Within detailed balance with unit sticking on rev-vdW-DF2, SiF₃CH₃/Mo(110) (remark: this method missed its lab check on binding energies) is found to have a log10 of the desorption rate constant in s⁻¹ (200 °C) of 12.5, a log10 of the desorption rate constant in s⁻¹ (300 °C) of 12.9 and a log10 of the desorption rate constant in s⁻¹ (400 °C) of 13.2. the dissociative attachment process e + MoF₅Cl → F⁻ + MoF₄Cl in the gas phase was studied in B2GP-PLYP-D3(BJ)//ωB97X-D3(BJ) (remark: not checked against measurements), where its thermochemical threshold energy at 0 K equals 0.13 eV. Ca-doped monoclinic ZrO₂ (P21/c) with 3.12% of cation sites doped, charge-compensating O vacancies on 1.56% of O sites and uncompensated O vacancies on a further 1.56% (stress-free, one quasi-random Zr31CaO62 cell) was studied in DFT (LDA) (remark: not checked against measurements), where its shortest edge of the pseudocubic cell equals 5.092 Å, its middle edge of the pseudocubic cell equals 5.182 Å and its longest edge of the pseudocubic cell equals 5.245 Å. An interstitial H atom in zinc-blende InAs (charge +1, no free-carrier scattering) was studied in HSE06 (partly with r2SCAN force constants) + T-matrix and Boltzmann transport (remark: the same calculation in r2SCAN missed its lab check on dopants that give free carriers; the defect's scattering is probably a little low; rough, as an atom is too loosely held to be harmonic), where its threshold defect concentration (lowering the lattice thermal conductivity at 300 K by 10%) equals 4.8e+18 cm⁻³ and its threshold defect concentration (lowering the lattice thermal conductivity at 300 K by 50%) equals 9.8e+19 cm⁻³. Within r2SCAN+rVV10, one CO molecule in hydrogenated amorphous Si network (H₁₂Si₁₀₈) in which 10% of the atoms are H (at one cell's lowest site, centred 2.21 Å from the nearest atom of the undisturbed glass, closest contact C to H 2.39 Å) (remark: not checked against measurements; a learned potential made the glass; for the intact gas, which may also react with the glass) is found to have a solution energy (from the free gas, negative if bound) of 0.05 eV and a zero-point correction to the solution energy of 0.04 eV. an adatom of Se on free-standing monolayer h-BN was studied in rev-vdW-DF2 (remark: such values missed their lab check), where its transition level above valence band (0/-1) equals 2.99 eV and its transition level relative to the vacuum level (0/-1) equals -2.98 eV. Within r2SCAN+rVV10, the reaction Si-CH3 + NH3 → Si-NH2 + CH4 of one molecule with one Si-CH3 bond in organosilicate glass (SiCOH) with one methyl group to three Si (modelled as Si30C10O55H30) (at one 1.84 Å bond picked for a low transition state, with the attacked Si bonded to 3 O and 1 C, and the leaving C to 3 H and 1 Si at angles of 107°, 113° and 114° to the bond) (remark: this method missed its lab check on reaction energies; the glass is a bond-switching model) is found to have a free energy of reaction (each gas at 1 bar, with the by-product removed to the gas, 25 °C) of -0.74 eV, a free energy of reaction (each gas at 1 bar, with the by-product removed to the gas, 400 °C) of -0.71 eV and a free energy of reaction (each gas at 1 bar, with the by-product removed to the gas, 900 °C) of -0.66 eV. Within transition-state theory on PBEsol with r2SCAN+rVV10's prefactor, a single Ru adatom on Cu-substituted Ta(110) (Cu in 1/4 of the top layer) (remark: not checked against measurements; the added element's arrangement is assumed) is found to have a rate per path of hopping in the easiest direction (25 °C) of 2e-06 s⁻¹, a rate per path of hopping in the easiest direction (100 °C) of 0.0092 s⁻¹, a rate per path of hopping in the easiest direction (250 °C) of 140 s⁻¹ and a rate per path of hopping in the easiest direction (400 °C) of 28000 s⁻¹. Within harmonic transition-state theory on r2SCAN+rVV10//rev-vdW-DF2, IrH(CO)₂* dissociation into IrH(CO)* and CO* on Ir(111) (remark: the same calculation in rev-vdW-DF2 missed its lab check on barriers) is found to have a log10 of the forward rate constant in s⁻¹ (200 °C) of 10.2, a log10 of the forward rate constant in s⁻¹ (300 °C) of 10.6, a log10 of the forward rate constant in s⁻¹ (400 °C) of 10.9 and a log10 of the backward rate constant in s⁻¹ (300 °C, per site at unit coverages) of 8.7. layered hexagonal GaN alloyed with B (16.7% of the cation sublattice), flat layers imposed (clamped to the wurtzite phase's (0001) plane at +2% biaxial strain, one quasi-random Ga40B8N48 cell) was studied in r2SCAN+rVV10, where its volume per cation site equals 21.72 Å³, its c/a ratio equals 1.633 and its mean in-plane stress (positive if tensile) equals -0.3 GPa. Within PBE0-D3(BJ)/SMD//B3LYP-D4, the Ge–H bond-breaking reaction between the OH⁻ anion and the Ge model cluster Ge(GeH₃)₂(OH)-H with water as solvent (3 further explicit waters, etchant at 1 mol/L, associative path) (remark: this method missed its lab check; rough, as its top isn't a saddle; ωB97M-V's barriers for Ge and SiGe are far above those from measured etch rates) is found to have a Gibbs energy barrier at 25 °C (largest rise from the reactants or any minimum reached first) of 100.0 kJ/mol and a log10 of the Eyring rate per bond in s⁻¹ (25 °C, 1 mol/L of etchant) of -4.7. Within r2SCAN+rVV10, the reaction Ru(chd)(CO)3 → Ru(chd)(CO)2* + CO* (Ru(chd)(CO)3 = tricarbonyl(1,3-cyclohexadiene)ruthenium) at a full inhibitor layer of butanethiol (bound by BuSH → C4H9S* + ½ H2; 5.7 per nm²), less one molecule per cell, on Ru(0001) (clean surface) (1.57 nm² cell) (remark: other bonds change too; the inhibitors move aside, over an unknown barrier) is found to have a reacting Ru-C distance at the transition state (shorter of two) of 1.89 Å and a reacting Ru-C distance at the transition state (longer of two) of 2.46 Å. An In atom (bonded to 5 O; to 6 O without the defect; 2.38 Å from the defect) at an O vacancy holding two H (charge +2; as one H on metal and a hydroxyl; the missing O was bonded to 2 In and 2 Ga; nearest metals Ga at 1.8 Å, Ga at 2.2 Å, In at 2.4 Å, In at 2.5 Å and Zn at 3.5 Å) in amorphous In-Ga-Zn oxide (In:Ga:Zn = 4:2:3) was studied in DFT (r2SCAN) (remark: such values missed their lab check, which had only other elements; a learned potential made the glass), where its quadrupole coupling C_Q of ¹¹⁵In equals 283 MHz and its field-gradient asymmetry η equals 0.76. the gas-phase reaction Se(nPr)2 → SeH(nPr) + propene was studied in CCSD(T)//PBE0-D3(BJ) (remark: not checked against measurements), where its activation enthalpy at 298 K (one step) equals 275.6 kJ/mol. Tricarbonyl(trimethylenemethane)ruthenium adsorbed on AlN(0001) with 0.75 ML NH₂ + 0.25 ML NH₃ on the surface Al atoms (1.00 nm² cell, gas at 10 Pa) was studied in transition-state theory on r2SCAN+rVV10 (remark: not checked against measurements; the polar slab has an unscreened field), where its log10 of the equilibrium fractional coverage by the intact molecule, ignoring reactions (250 °C) equals -8.7. An In atom (neighbours O at 2.06, 2.08, 2.15, 2.18 and 2.40 Å; nearest metal Zn at 3.03 Å; 3.04 Å from the defect) at interstitial H (charge 0; as H on metal; nearest metals Zn at 2.2 Å, In at 2.5 Å, In at 2.6 Å, In at 2.9 Å and Zn at 3.0 Å) in a-InZnO (In:Zn = 1:2) was studied in HSE06 on r2SCAN geometries (remark: a learned potential made the glass; the structure isn't a minimum in HSE06; this method's Ga and In couplings were 30 to 70% too small in two measured radicals; the isotropic part lacks core polarization; this form is never the stable one in HSE06), where its isotropic ¹¹⁵In hyperfine coupling equals -35.4 MHz, its principal ¹¹⁵In hyperfine value (smallest in size) equals -34.5 MHz, its principal ¹¹⁵In hyperfine value (middle in size) equals -35.1 MHz and its principal ¹¹⁵In hyperfine value (largest in size) equals -36.6 MHz. The adsorbed product of the step O-H* + WF6 → O-WF5* + HF on hydroxylated monoclinic HfO2(-111), with 2.3 terminal OH and 2.3 bridging OH per nm² (coverage 0.76 per nm²) was studied in r2SCAN on r2SCAN+rVV10 geometries (remark: the product may have lower forms), where its shift of the vacuum level by the adsorbate (relative to the adsorbate-free surface) equals 0.83 eV. gaseous TiCl2(NMe2)2 (name: dichlorobis(dimethylamido)titanium) was studied in ωB97X-D3(BJ), where its shortest Ti-Cl distance (center to ligand) equals 2.230 Å, its longest Ti-Cl distance (center to ligand) equals 2.242 Å, its Ti-N distance (center to ligand) equals 1.837 Å, its Cl-Ti-Cl angle equals 113 degrees, its smallest Cl-Ti-N angle equals 108 degrees and its largest Cl-Ti-N angle equals 111 degrees. Within PBE0-D3(BJ), the gas-phase reaction MoF5Cl → MoF5 + Cl is found to have a bond dissociation enthalpy at 298 K of 201.1 kJ/mol and a reaction entropy at 298 K and 1 bar of 153 J/(mol K). the gas-phase ion-pair formation e⁻ + ZrEt → Zr⁺ + C2H5⁻ + e⁻ was studied in r2SCAN-D4//ωB97X-D3(BJ) (remark: not checked against measurements; a ground state's spin is unsure; an atom's spin-orbit lowering may be too small), where its thermochemical threshold energy at 0 K equals 9.18 eV. Within DFT (r2SCAN), a freestanding nanowire (growth direction [110], diameter 1.57 nm) of Cu in Fm-3m (43 atoms per repeat) (remark: this method missed its lab check on elements' work functions) is found to have a work function of 4.57 eV. Within r2SCAN + Kubo-Greenwood on PBEsol geometries, antisite disorder in Mo3Al in Pm-3n (long-range order parameter 0.75, where 1 is ordered and 0 random, atoms at rest, averaged over directions) (remark: not checked against measurements) is found to have a residual resistivity of 118 μΩ cm. Within HSEsol, a Sb substitutional on Ga in wurtzite GaN (in its lowest form at each charge) (remark: not checked against measurements) is found to have a lowest principal value of the elastic dipole (positive if it expands the crystal) (charge 0) of 11.4 eV, a middle principal value of the elastic dipole (positive if it expands the crystal) (charge 0) of 11.4 eV and a highest principal value of the elastic dipole (positive if it expands the crystal) (charge 0) of 20.2 eV. Within r2SCAN ΔSCF on r2SCAN+rVV10 geometries, a C atom (in C2H6N; bonded to 3 H and N; one of 2 alike) of the adsorbed product of the step SiMe3(NMe2) → SiMe3* + NMe2* on wurtzite (B4) ZnO with a bare (10-10) surface (coverage 0.75 per nm²) (remark: not checked against measurements; the product may have lower forms) is found to have a core-level C 1s binding-energy shift (relative to C bonded to 3 H and N in gaseous SiMe3(NMe2)) of -1.13 eV, an initial-state part of the C 1s shift (relative to C bonded to 3 H and N in gaseous SiMe3(NMe2)) of 0.19 eV and a final-state (screening) part of the C 1s shift (relative to C bonded to 3 H and N in gaseous SiMe3(NMe2)) of -1.32 eV. the reaction of water with Si(SiH₃)₃-F (a cluster model for silicon previously etched with a halogen) that breaks the Si-F bond in aqueous solution (6 further explicit waters, in pure water, associative path) was studied in LC-ωPBE-D3(BJ)/SMD//B3LYP-D4 (remark: this method missed its lab check; the change with temperature is unreliable), where its log10 of the Eyring rate per bond in s⁻¹ (80 °C, in pure water) equals 2.4 and its log10 of the Eyring rate per bond in s⁻¹ (160 °C, in pure water) equals 2.6. SiH₂N(CH₃)₂(ads) on CoSi(100) with Co/Si termination was studied in rev-vdW-DF2, where its shortest bond from adsorbate N to surface Si equals 1.97 Å, its shortest bond from adsorbate Si to surface Co equals 2.21 Å, its shortest bond from adsorbate Si to surface Si equals 2.50 Å, its shortest bond from adsorbate H to surface Co equals 1.57 Å, its C-N bond length within the adsorbate equals 1.48 Å and its N-Si bond length within the adsorbate equals 1.90 Å. wurtzite AlN with In on 16.7% of the cation sites ((0001) film at +1% biaxial strain, one quasi-random Al40In8N48 cell, uniform polarization reversal through the layered hexagonal structure) was studied in r2SCAN+rVV10, where its mean travel of the anions relative to the cations equals 1.182 Å and its effective charge of an anion over its travel equals -3.00 e. An O atom (bonded to 2 In and 1 Ga at 1.84 to 2.13 Å) in amorphous multicomponent oxide with In, Ga and Zn cations in a mole ratio of 1:2:1 (defect-free, quenched sample 3) was studied in DFT (r2SCAN) (remark: such values missed their lab check; a learned potential made the glass; the sign means little, as η is near 1), where its quadrupole coupling C_Q of ¹⁷O equals 4.77 MHz and its field-gradient asymmetry η equals 0.92. SiCl₃CH₃* → SiCl₂CH₃* + Cl* on the Si-terminated C54-TiSi₂(111) surface was studied in optB88-vdW//rev-vdW-DF2 (remark: not checked against measurements), where its reaction energy (each species adsorbed separately) equals -0.35 eV. acid hydrolysis of the Si–N bond in the silicon nitride cluster model Si(NH₂)₂F-NHSiH₃ by H₃O⁺ in aqueous solution (6 further explicit waters, etchant at 1 mol/L, associative path) was studied in LC-ωPBE-D3(BJ)/SMD//B3LYP-D4 (remark: this method missed its lab check; probably overstates the barrier, as another protonated group would leave first; ωB97M-V's Si-N barriers are far below those from measured etch rates), where its Gibbs energy barrier at 25 °C (largest rise from the reactants or any minimum reached first) equals 26.3 kJ/mol and its log10 of the Eyring rate per bond in s⁻¹ (25 °C, 1 mol/L of etchant) equals 8.2. Within LAK on r2SCAN geometries, an O atom (bonded to 2 In and 1 Ga at 1.85 to 2.13 Å) in amorphous multicomponent oxide with In, Ga and Zn cations in a mole ratio of 3:1:2 (defect-free, quenched sample 4) (remark: such values missed their lab check; a learned potential made the glass) is found to have a quadrupole coupling C_Q of ¹⁷O of 3.90 MHz. lanthanum- and silicon-doped Pca2_1 ZrO₂ with the two dopants on 12.5% and 6.25% of the cation sites respectively and 3.12% of the O sites vacant for charge compensation (stress-free, one quasi-random Zr26La4Si2O62 cell, uniform polarization reversal through the tetragonal structure) was studied in r2SCAN+rVV10 (remark: not checked against measurements; the polar phase is strongly distorted; the tetragonal structure is distorted; the reversed state isn't stable), where its barrier to reach the tetragonal phase equals 6.5 meV per formula unit.